DFT results

gaseous CF2=CFCH=CH2⁻, doublet, anion of: 1,1,2-trifluoro-1,3-butadiene
functional: ωB97X-D3(BJ)
Hirshfeld spin population on the CH group: 0.04
lowest Hirshfeld spin population on one C atom that bears no H: 0.15
highest Hirshfeld spin population on one C atom that bears no H: 0.38
lowest Hirshfeld spin population on one F atom: 0.01
highest Hirshfeld spin population on one F atom: 0.07